First-principles data

Within DFT (r2SCAN), the (1 0 0) facet of NbV2Mn6 [Fmmm] is found to have a work function of 4.40 eV.
Within DFT (r2SCAN), Ba2ThZr4N8 [R-3m] is found to have a density of 7.19 g/cm³, an energy above competing phases of 232 meV/atom and a cohesive energy of 6.23 eV/atom.